Calculated properties

We ran r²SCAN on gallium aluminum phosphide (GaAl4P5) in I-4, No. 82 (under biaxial strain of +1% in the (110) plane) and found that its lowest q = 0 optical phonon frequency ν_opt (minus sign if imaginary) is 142.1 1/cm, its mean high-frequency relative permittivity is 7.730 and its static refractive index n(0) averaged over directions is 2.780.
When CdTlP3O6 in R3, No. 146 is calculated with r²SCAN, the static relative permittivity is 8.3.
When intermetallic ZrAuGa in F-43m, No. 216 is calculated with PBEsol, the me* is 0.37 m0.
When Ga3Al2BAs6 in P3m1, No. 156 (under biaxial strain of -0.8% in the (0001) plane) is calculated with r²SCAN, the average volume per atom is 21.1 Å^3/atom.
When Be4Te3O in P-43m, No. 215 is calculated with r2SCAN0+SOC, the theoretical band-gap energy is 1.38 eV.
When In2Al3N3P2 in R3m is calculated with optPBE-vdW, the electronic DOS in a window of about ±0.2 eV centered on the Fermi energy is 0.087 states/eV per atom.
When intermetallic ScTiW4 in F-43m, No. 216 is calculated with BEEF-vdW, the bulk modulus K is 197 GPa.
We ran PET-OMAD-S (machine-learned potential) on intermetallic Pt2ZnCu5 in I4/mmm, No. 139 and found that its C44 is 85.64 GPa, its Hill-averaged Poisson ratio is 0.350, its polycrystalline longitudinal sound velocity is 4.530 km/s, its isotropic aggregate VS is 2.176 km/s and its Debye temperature ΘD from the average sound velocity is 314.0 K.
We ran r²SCAN on In4BSb5 in R3m, No. 160 and found that its bulk modulus K is 48 GPa.
We ran PET-OMAD-S (machine-learned potential) on indium aluminum arsenide (In3AlAs4) in P3m1, No. 156 (under biaxial strain of -0.75% in the (0001) plane) and found that its strain energy per atom is 1.154 meV/atom and its mean in-plane stress σ∥ (positive = tensile) is -0.929 GPa.
We ran HSE06 on vanadium phosphide (V3P) in Pm-3n, No. 223 and found that its polycrystalline longitudinal sound velocity is 8.265 km/s, its isotropic aggregate VS is 4.818 km/s and its Debye temperature ΘD from the average sound velocity is 695.1 K.
We ran rVV10 on Sn3TiS7Te in P3m1, No. 156 and found that its electronic DOS in a window of about ±0.4 eV centered on the Fermi energy is 0.220 states/eV per atom, its isotropic shear modulus μ (Hill approximation) is 19.71 GPa, its polycrystalline Young's modulus (Hill) is 50.04 GPa, its C11 is 109.8 GPa, its C12 is 33.75 GPa and its C13 is 15.60 GPa.
We ran HSE06 on Ga2TeSSe in Cc, No. 9 and found that its average volume per atom is 29.4 Å^3/atom.
When RbSnInBr6 in P312 is calculated with HSE06, the bulk modulus K is 11 GPa.
We ran PET-OMAD-S (machine-learned potential) on Cd2STe in I-42d, No. 122 (remark: without LO-TO splitting) and found that its maximum zone-center phonon frequency (no LO-TO splitting) is 267 1/cm.
When monoclinic Ga2O3 (under biaxial strain of +2.4% in the (100) plane) is calculated with r²SCAN, the longest O bond length in the first coordination shell is 2.123 Å and the lattice strain perpendicular to the (100) planes is -2.834 %.
We ran r²SCAN on Rb2KNaPt2C4 in Cm (remark: doubtful) and found that its static relative permittivity is 13.4.
When greenockite (CdS) (+1.5% (11-20) biaxial strain, out-of-plane dimension fixed) is calculated with HSE06, the theoretical band-gap energy is 2.03 eV. As measured, unstrained CdS (greenockite, P63mc) has a band gap of 2.4 eV.
When Zn4SeS3F4 in P1 is calculated with r2SCAN+D3(BJ), the me* is 0.65 m0.
When CsAg2Bi in Pmmn is calculated with HSE06, the average volume per atom is 35.3 Å^3/atom.
When Sr4O2IBr3 in Cm is calculated with PBEsol, the E_f is -2.48 eV atom⁻¹.
When intermetallic YZrSn in P4/nmm, No. 129 is calculated with WC, the electronic DOS in a window of about ±0.2 eV centered on the Fermi energy is 0.834 states/eV per atom.
We ran MACE-MPA-0 (machine-learned potential) on CaFe2SiP in I4mm, No. 107 and found that its isotropic shear modulus μ (Hill approximation) is 78.57 GPa, its polycrystalline Young's modulus (Hill) is 191.2 GPa, its C11 is 218.7 GPa, its C12 is 62.93 GPa, its C13 is 74.95 GPa and its C33 is 157.5 GPa.
When Na2LiAg2AuC6 in C2 is calculated with BLYP, the hole effective mass (harmonic mean over directions) is 1.442 m0 and the formation energy referenced to the R32 phases of Na2LiAg3C6 and Na2LiAu3C6 is -1.493 meV/atom.